Q: What does MACE-MPA-0 (machine-learned potential) give for Sc4MgAg in P4/mmm?
A: The volume per atom is 23 Å^3/atom.

Q: What does GGA-PBEsol give for SrMgO2 in P4/nmm?
A: The minimum optical phonon frequency ω_min at the Γ point (imaginary modes negative) is 63.61 cm⁻¹, the mean high-frequency relative permittivity is 3.665, the static refractive index n(0) averaged over directions is 1.915 and the n_e − n_o is 0.072.